First-principles data

According to SevenNet-0 (machine-learned potential), ordered Ta0.5Nb0.5Al3(010) (C2/m) (t_film = 7.7 Å) has a surface energy of 1.52 J m⁻².
According to GGA-PBE, the (101) surface of Cu2TlSe2 (I4/mmm) (11.0 Å film) (remark: doubtful: it includes the strain energy of another functional's geometry) has a surface energy of 0.33 J m⁻².
At the r²SCAN level, ordered Zr0.5Ti0.5Si2(110) (F222) (t_film = 8.5 Å) (remark: doubtful: it includes the strain energy of another functional's geometry) shows a surface energy of 2.06 J m⁻².
At the DFT-LDA level, Mo1 Nb1 W1(010) (Fmm2) (t_film = 6.7 Å) shows a surface energy of 3.26 J m⁻².
At the DFT-LDA level, H1 Li1(110) (Fm-3m) (t_film = 18.3 Å) (remark: doubtful: it includes the strain energy of another functional's geometry) shows a surface energy of 0.88 J m⁻².
At the PET-OMat-S (machine-learned potential) level, Mo1 N2 Ta1(11-20) (P63/mmc) (t_film = 4.4 Å) shows a surface energy of 2.38 J m⁻².
At the GGA-PBEsol level, the (010) surface of rammelsbergite (NiAs2) (Pnnm) (11.5 Å film) shows a surface energy of 1.18 J m⁻².
According to PET-OMAD-S (machine-learned potential), Ge1 Pt1 Si1 Ti1(100) (Pmn21) (t_film = 7.2 Å) has a surface energy of 1.61 J m⁻².
At the PET-OMat-S (machine-learned potential) level, hexagonal ReB2(10-10) (P63/mmc) (t_film = 10.1 Å) shows a surface energy of 3.13 J m⁻².
According to GGA-PBEsol, ordered Cd0.5Zn0.5S(11-20) (P3m1) (t_film = 5.9 Å) has a surface energy of 0.41 J m⁻².
According to SevenNet-0 (machine-learned potential), Hf1 Ni3(0001) (R-3m) (t_film = 19.0 Å) has a surface energy of 1.80 J m⁻².
According to PET-OMAD-S (machine-learned potential), Si2 Zr1(110) (Fddd) (t_film = 6.6 Å) has a surface energy of 2.04 J m⁻².
In the lab, Zr (α (hcp), P63/mmc) shows a mean surface energy of 1.9 J/m². At the GGA-PBE level, omega-phase Zr(0001) (t_film = 11.4 Å) (remark: doubtful: it includes the strain energy of another functional's geometry) shows a surface energy of 2.05 J m⁻².
According to GGA-PBEsol, ordered W0.4Mo0.6(100) (C2/m) (t_film = 6.4 Å) has a surface energy of 3.50 J m⁻².
According to GGA-PBE, the (010) surface of InAl3As4 (Cm) (4.1 Å film) (remark: doubtful: it includes the strain energy of another functional's geometry) has a surface energy of 0.51 J m⁻².
Experiment gives SiC (hexagonal, P63mc) a mean surface energy of 3 J/m². According to MEAM (force field), the (010) surface of SiC (Cm) (8.4 Å film) has a surface energy of 2.62 J m⁻².